Computed values

According to HSE06 on r2SCAN geometries, an In atom (bonded to 5 O and 1 H; to 6 O without the defect; 1.93 Å from the defect) at an O vacancy holding one H (charge +1; as H on metal; the missing O was bonded to 1 In and 3 Zn; nearest metals Zn at 1.8 Å, In at 2.1 Å, Zn at 2.4 Å, Zn at 2.4 Å and In at 3.6 Å) in amorphous In-Ga-Zn oxide (In:Ga:Zn = 5:1:6) (remark: such values missed their lab check, which had only other elements; a learned potential made the glass) has a quadrupole coupling C_Q of ¹¹⁵In of 82 MHz.

At the HSE06 on r2SCAN geometries level, an In atom (bonded to 6 O; 2.72 Å from the defect) at interstitial H (charge +1; as a hydroxyl; nearest metals Zn at 2.4 Å, In at 2.6 Å, In at 2.7 Å, Ga at 2.9 Å and In at 3.4 Å) in low-density a-InGaZnO4 (ρ = 5.53 g/cm³) (remark: such values missed their lab check, which had only other elements; a learned potential made the glass; includes a lasting rearrangement of the glass) shows a quadrupole coupling C_Q of ¹¹⁵In of 315 MHz.

At the r²SCAN level, an In atom (bonded to 5 O; 2.64 Å from the defect) at an O vacancy holding one H (charge +1; as H on metal; the missing O was bonded to 3 In; nearest metals In at 2.1 Å, In at 2.2 Å, In at 2.6 Å, Zn at 3.3 Å and Zn at 3.5 Å) in In-Ga-Zn oxide (amorphous, 3:1:2 metal atomic ratio) (remark: such values missed their lab check, which had only other elements; a learned potential made the glass) shows a quadrupole coupling C_Q of ¹¹⁵In of -192 MHz and a field-gradient asymmetry η of 0.81.

According to r²SCAN, an In atom (bonded to 6 O; 3.86 Å from the defect) at interstitial H (charge -1; as H on metal; nearest metals In at 1.8 Å, In at 2.1 Å, In at 2.8 Å, In at 2.8 Å and In at 2.8 Å) in In-Ga-Zn oxide (amorphous, 10:1:1 metal atomic ratio) (remark: such values missed their lab check, which had only other elements; a learned potential made the glass; usually not the lowest form at this charge) has a quadrupole coupling C_Q of ¹¹⁵In of 120 MHz and a field-gradient asymmetry η of 0.48.

According to r²SCAN, an In atom (bonded to 6 O; 2.58 Å from the defect) at interstitial H (charge +1; as a hydroxyl; nearest metals Zn at 2.3 Å, In at 2.6 Å, In at 2.6 Å, Zn at 2.6 Å and In at 3.0 Å) in In-Ga-Zn oxide (amorphous, 4:2:3 metal atomic ratio) (remark: such values missed their lab check, which had only other elements; a learned potential made the glass; the structure isn't a minimum in HSE06; includes a lasting rearrangement of the glass) has a quadrupole coupling C_Q of ¹¹⁵In of 161 MHz and a field-gradient asymmetry η of 0.42.

At the r²SCAN level, an In atom (bonded to 5 O; 3.59 Å from the defect) at an O vacancy holding one H (charge +1; as H on metal; the missing O was bonded to 1 In and 2 Zn; nearest metals In at 1.8 Å, Zn at 2.1 Å, Zn at 2.7 Å, In at 3.6 Å and In at 3.6 Å) in amorphous In-Zn oxide (In:Zn = 5:1) (remark: such values missed their lab check, which had only other elements; a learned potential made the glass) shows a quadrupole coupling C_Q of ¹¹⁵In of 161 MHz and a field-gradient asymmetry η of 0.55.

At the LAK on r2SCAN geometries level, an In atom (neighbours O at 2.09, 2.11, 2.13 and 2.58 Å; H at 1.88 Å; nearest metal In at 3.37 Å; 1.88 Å from the defect) at an O vacancy holding one H (charge +1; as H on metal; the missing O was bonded to 3 In; nearest metals In at 2.0 Å, In at 2.1 Å, In at 2.8 Å, In at 3.3 Å and In at 3.7 Å) in In-Zn-O in the amorphous phase (In:Zn at. ratio 2:1) (remark: such values missed their lab check, which had only other elements; a learned potential made the glass) shows a quadrupole coupling C_Q of ¹¹⁵In of -179 MHz and a field-gradient asymmetry η of 0.64.

According to HSE06 on r2SCAN geometries, an In atom (bonded to 5 O at 2.07 to 2.26 Å) in In-Ga-Zn oxide (amorphous, 2:1:1 metal atomic ratio) (pristine, quenched model 3) (remark: such values missed their lab check, which had only other elements; a learned potential made the glass) has a quadrupole coupling C_Q of ¹¹⁵In of -74 MHz.

According to r²SCAN, an In atom (bonded to 5 O at 2.08 to 2.24 Å) (the lower in coupling of 2 such) in In-Ga-Zn oxide (amorphous, 5:1:3 metal atomic ratio) (pristine, quenched model 2) (remark: such values missed their lab check, which had only other elements; a learned potential made the glass; the sign means little, as η is near 1) has a quadrupole coupling C_Q of ¹¹⁵In of -273 MHz and a field-gradient asymmetry η of 0.96.

At the LAK on r2SCAN geometries level, an In atom (bonded to 4 O; 3.46 Å from the defect) at an O vacancy (charge +2; the missing O was bonded to 2 In and 1 Ga; nearest metals In at 2.1 Å, Ga at 2.4 Å, In at 2.8 Å, In at 3.1 Å and In at 3.5 Å) in In-Ga-O in the amorphous phase (In:Ga at. ratio 3:1) (remark: such values missed their lab check, which had only other elements; a learned potential made the glass; includes a lasting rearrangement of the glass) shows a quadrupole coupling C_Q of ¹¹⁵In of -182 MHz.

At the LAK on r2SCAN geometries level, an In atom (bonded to 6 O; 3.24 Å from the defect) at an O vacancy holding one H (charge -1; as H on metal; the missing O was bonded to 3 In; nearest metals In at 1.8 Å, In at 1.9 Å, In at 2.1 Å, Ga at 3.5 Å and In at 3.7 Å) in In-Ga-Zn oxide (amorphous, 3:1:1 metal atomic ratio) (remark: such values missed their lab check, which had only other elements; a learned potential made the glass; it may ionize in a larger cell; metals trap two of the electrons, and in HSE06 such forms are almost never as stable as charge +1) shows a quadrupole coupling C_Q of ¹¹⁵In of -164 MHz.

According to LAK on r2SCAN geometries, an In atom (bonded to 6 O; 3.48 Å from the defect) at an O vacancy holding one H (charge +1; as H on metal; the missing O was bonded to 1 In and 2 Ga; nearest metals Ga at 1.8 Å, In at 2.0 Å, Ga at 2.7 Å, Ga at 3.0 Å and In at 3.2 Å) in In-Ga-O in the amorphous phase (In:Ga at. ratio 1:1) (remark: such values missed their lab check, which had only other elements; a learned potential made the glass) has a quadrupole coupling C_Q of ¹¹⁵In of -265 MHz.

According to LAK on r2SCAN geometries, an In atom (bonded to 5 O; 3.58 Å from the defect) at an O vacancy holding one H (charge +1; as H on metal; the missing O was bonded to 3 In; nearest metals In at 2.0 Å, In at 2.2 Å, In at 2.5 Å, In at 3.2 Å and In at 3.7 Å) in amorphous In2O3 (remark: such values missed their lab check, which had only other elements; a learned potential made the glass) has a quadrupole coupling C_Q of ¹¹⁵In of -226 MHz.

According to LAK on r2SCAN geometries, an In atom (bonded to 5 O; 3.32 Å from the defect) at interstitial H (charge +1; as a hydroxyl; nearest metals In at 2.7 Å, Ga at 2.7 Å, In at 2.7 Å, In at 2.8 Å and In at 2.9 Å) in In-Ga-Zn oxide (amorphous, 4:1:1 metal atomic ratio) (remark: such values missed their lab check, which had only other elements; a learned potential made the glass) has a quadrupole coupling C_Q of ¹¹⁵In of -329 MHz.

At the LAK on r2SCAN geometries level, an In atom (bonded to 5 O; 3.28 Å from the defect) at an O vacancy (charge +2; the missing O was bonded to 1 In and 2 Ga; nearest metals Ga at 2.1 Å, In at 2.4 Å, Ga at 2.6 Å, In at 3.3 Å and In at 3.3 Å) in In-Ga-O in the amorphous phase (In:Ga at. ratio 2:1) (remark: such values missed their lab check, which had only other elements; a learned potential made the glass) shows a quadrupole coupling C_Q of ¹¹⁵In of 220 MHz.